Computed values

When As1 Cu1 Ni2 O6 (space group R3) is calculated with r2SCAN+U and HSE06, the ε_inf is 9.86, the ionic part of the relative permittivity is 8.67, the RI is 3.14, the double refraction is 0.297, the below-gap reflectance is 0.267 and the α_el is 17.1 Å³ per formula unit.
We ran HSE on Mg2CdZnO4 (space group I-42m) and found that its ε_inf is 3.37, its RI is 1.84, its double refraction is 0.016, its below-gap reflectance is 0.087 and its α_el is 10.8 Å³ per formula unit.
When La(CN2)Br (space group P21/m) (at 600 K) is calculated with r²SCAN, the median MFP of heat-carrying phonons is 8.7 nm, the median v_g of heat-carrying phonons is 2.4 km/s and the median τ of heat-carrying phonons is 3.6 ps.
When Ag1 Mg1 O7 P2 (space group C2) (absolute temperature 300 K) is calculated with r²SCAN, the a-axis κ_ph within one 100 nm crystallite is 2.0 W/m-K, the single-grain lattice thermal conductivity κ_l (b axis, 100 nm grain) is 2.4 W/m-K and the lattice thermal conductivity along the c axis within a single 100 nm grain is 2.7 W/m-K.
When Ba2 Si1 (space group Fm-3m) is calculated with r²SCAN, the mean vibrational frequency is 99 cm-1, the Debye temperature θ_D from the average phonon frequency is 189 K, the width of the widest forbidden frequency range between phonon bands is 42 cm-1, the ZPVE is 18.4 meV atom⁻¹ and the isochoric specific heat capacity (298 K) is 0.241 J/g·K.
When Cd1 Hg2 S4 Zn1 (space group I-42m) is calculated with r²SCAN, the mean on-site force constant Φ_ii of Hg is 68 N/m, the mean on-site force constant Φ_ii of Cd is 91 N/m, the mean on-site force constant Φ_ii of Zn is 100 N/m and the mean on-site force constant Φ_ii of S is 124 N/m.
We ran r2SCAN + SOC on mobile electrons in La4 O9 Sr3 (space group Cc) and found that its thermopower at 900 K for a doping level of 1e+18 cm⁻³ is -738 μV K⁻¹, its thermopower at 900 K for a doping level of 1e+19 cm⁻³ is -540 μV K⁻¹, its thermopower at 900 K for a doping level of 1e+20 cm⁻³ is -342 μV K⁻¹ and its thermopower at 900 K for a doping level of 1e+21 cm⁻³ is -152 μV K⁻¹.
We ran HSE06 + SOC on valence-band holes in Ba1 P2 (space group P21/c) and found that its thermopower at room temperature for a doping level of 1e+18 cm⁻³ is 568 μV K⁻¹, its thermopower at room temperature for a doping level of 1e+19 cm⁻³ is 374 μV K⁻¹, its thermopower at room temperature for a doping level of 1e+20 cm⁻³ is 202 μV K⁻¹ and its thermopower at room temperature for a doping level of 1e+21 cm⁻³ is 81 μV K⁻¹.
We ran r2SCAN+rVV10 on Cd2 Te3 Zn1 (space group Cc) (absolute temperature 300 K) and found that its frequency at 50% cumulative lattice thermal conductivity is 23 cm-1 and its frequency at 90% cumulative lattice thermal conductivity is 63 cm-1.
When Ba2 O5 Te2 (space group Pm) is calculated with r²SCAN (remark: without LO-TO splitting), the highest Γ-point phonon frequency is 736 cm-1.
We ran r²SCAN on In1 Pd1 Sm1 (space group P-62m) and found that its electrical resistivity along the a axis at room temperature is 100 uOhm cm and its c-axis resistivity at room temperature is 42 uOhm cm.
When Ba1 Cu1 P1 S4 (space group I-4) is calculated with r2SCAN+rVV10 and r2SCAN, the band center of the strongest IR absorption is 515 cm-1, the maximum IR mode intensity is 1010 km/mol, the total IR intensity is 1975 km/mol and the ω_LO,max is 541 cm-1.
We ran r²SCAN on Ni4 Sb4 Ti1 Zr2 (space group I-42m) and found that its rms vibrational amplitude of antimony in the c direction at 298 K is 0.070 angstrom and its rms displacement of Sb perpendicular to c at 298 K is 0.069 angstrom.
We ran r2SCAN+rVV10 on Ag2 Ba3 P4 Zn2 (space group P-3m1) (remark: without LO-TO splitting) and found that its highest Γ-point phonon frequency is 297 cm-1.
We ran r²SCAN on Ag2 F7 In1 Mg1 (space group Imma) and found that its computed band-gap energy is 1.87 eV.
We ran r²SCAN on half-Heusler FeZrTe (absolute temperature 600 K) and found that its median MFP of heat-carrying phonons is 19 nm, its median v_g of heat-carrying phonons is 3.1 km/s and its median τ of heat-carrying phonons is 5.5 ps.
When Rb4 Si1 Te4 (space group P42/nmc) (absolute temperature 300 K) is calculated with r2SCAN+rVV10, the κ_ph is 0.60 W/m-K, the k_L (no isotope scattering) is 0.60 W/m-K, the κ_lat (grain size 100 nm) is 0.50 W/m-K, the phonon thermal diffusivity D_ph is 0.63 mm²/s, the volumetric heat capacity at constant volume is 0.95 MJ/(m³ K) and the specific-heat-weighted anharmonic phonon linewidth in percent of frequency is 4.1.
We ran r2SCAN + SOC on mobile electrons in wurtzite GaSb (space group P63mc) (remark: The undoped crystal's own electrons and holes change the coefficient by 10 μV/K or more up to 10¹⁸ per cm³ at 600 K and up to 10¹⁹ at 900 K, and the second set's often at heavier doping and lower temperature too. Those values hang on the gap, and on giving electrons and holes the same relaxation time. r2SCAN usually makes a gap too narrow. HSE06 gives these bands a gap of 0.50 eV) and found that its thermopower at room temperature for a doping level of 1e+18 cm⁻³ is -292 μV K⁻¹, its thermopower at room temperature for a doping level of 1e+19 cm⁻³ is -120 μV K⁻¹ and its thermopower at room temperature for a doping level of 1e+20 cm⁻³ is -75 μV K⁻¹.
We ran r2SCAN + SOC on mobile electrons in Mg1 O2 Zn1 (space group P3m1) and found that its thermopower at 900 K for a doping level of 1e+18 cm⁻³ is -478 μV K⁻¹, its thermopower at 900 K for a doping level of 1e+19 cm⁻³ is -284 μV K⁻¹ and its thermopower at 900 K for a doping level of 1e+20 cm⁻³ is -116 μV K⁻¹.
When Co4SnSe8 (space group F-43m) (at 600 K) is calculated with r²SCAN, the κ_ph is 3.5 W/m-K, the k_L (no isotope scattering) is 3.6 W/m-K, the κ_lat (grain size 100 nm) is 2.4 W/m-K, the phonon thermal diffusivity D_ph is 1.8 mm²/s, the volumetric heat capacity at constant volume is 1.94 MJ/(m³ K) and the specific-heat-weighted anharmonic phonon linewidth in percent of frequency is 1.9.
We ran r²SCAN on CdBe2Se3 (space group Fdd2) and found that its ω_LO,max is 536 cm-1.
When Ag1 In1 O8 W2 (space group C2/c) is calculated with r²SCAN, the mean on-site force constant Φ_ii of Ag is 74 N/m, the mean on-site force constant Φ_ii of In is 233 N/m, the mean on-site force constant Φ_ii of W is 740 N/m and the mean on-site force constant Φ_ii of O is 252 N/m.
When valence-band holes in PbSb2O6-type SrSb2O6 (space group P-31m) is calculated with r2SCAN + SOC (remark: The holes are so heavy that they may hop rather than move in bands, which the calculation assumes), the thermopower at 900 K for a doping level of 1e+18 cm⁻³ is 893 μV K⁻¹, the thermopower at 900 K for a doping level of 1e+19 cm⁻³ is 694 μV K⁻¹, the thermopower at 900 K for a doping level of 1e+20 cm⁻³ is 496 μV K⁻¹ and the thermopower at 900 K for a doping level of 1e+21 cm⁻³ is 299 μV K⁻¹.
When LiCuO2 (space group C2/m) is calculated with r²SCAN, the volume per atom is 9.3 Å^3/atom.